Simulation summary

Task: estimate the r2SCAN result for Ni3Al7 (space group Im-3m, No. 229).
Answer: ΔE_f -0.45 eV/atom